Within HISS, Bi2N (space group R-3m, no. 166) is found to have a mean density of states in a window of roughly ±0.2 eV centred on EF of 0.415 states/eV per atom.

Mo4Rh3Pt (space group Fmm2) was studied in r2SCAN meta-GGA, where its mean density of states in a window of roughly ±0.2 eV centred on EF equals 0.618 states/eV per atom.

In5N4P (space group R3m, no. 160) (at a pressure of 5 GPa) was studied in r2SCAN meta-GGA, where its mean density of states in a window of roughly ±0.2 eV centred on EF equals 0.062 states/eV per atom.

Within HSE06 hybrid DFT, VIr (space group I41/amd) is found to have a mean density of states in a window of roughly ±0.2 eV centred on EF of 0.543 states/eV per atom and a Fermi-surface average of vF of 4.260 10⁵ m/s.

Within r2SCAN-L, Ti3Mo2 (space group R-3m) is found to have a mean density of states in a window of roughly ±0.2 eV centred on EF of 1.283 states/eV per atom.

Within LDA+SOC, MgNa2Ba (space group Fm-3m, no. 225) (lattice parameters set to BaCa2Mg values) is found to have a mean density of states in a window of roughly ±0.2 eV centred on EF of 0.949 states/eV per atom and a Fermi-surface average of vF of 3.393 10⁵ m/s.

Within MN12-SX, AuCaAs (space group P-6m2, no. 187) (ε = +4.5% along [1-100], all other strain components zero) is found to have a mean density of states in a window of roughly ±0.2 eV centred on EF of 0.133 states/eV per atom.

Within HSE06 hybrid DFT, Hf3TaPd2 (space group P4mm) is found to have a mean density of states in a window of roughly ±0.2 eV centred on EF of 0.465 states/eV per atom.

Zn2ZrY (space group P4/mmm, no. 123) was studied in r2SCAN meta-GGA, where its mean density of states in a window of roughly ±0.2 eV centred on EF equals 0.723 states/eV per atom, its Fermi-surface average of vF equals 2.695 10⁵ m/s, its direction-averaged ωp equals 3.098 eV, its ab-plane unscreened plasma frequency equals 3.387 eV, its c-axis Drude plasma frequency equals 2.420 eV and its ⟨ρλ⟩ (orientational average) equals 17.44 10⁻¹⁶ Ω m².

Ta2WNb2 (space group I4mm) was studied in r2SCAN+SOC, where its mean density of states in a window of roughly ±0.2 eV centred on EF equals 1.133 states/eV per atom.

Au2LaSrP2 (space group P-3m1, no. 164) (uniaxial strain ε = -3.6% along [11-20]) was studied in r2SCAN meta-GGA, where its mean density of states in a window of roughly ±0.2 eV centred on EF equals 0.334 states/eV per atom, its total energy per atom referenced to zero strain equals 12.94 meV atom⁻¹ and its stress along the uniaxial loading direction (positive for tension) equals -5.029 GPa.

Within r2SCAN+SOC, Zn2Zr3Sc2 (space group R3m, no. 160) (remark: doubtful: the average over energy may be far from the value at the Fermi level itself, and can even change the other way) is found to have a mean density of states in a window of roughly ±0.2 eV centred on EF of 0.509 states/eV per atom.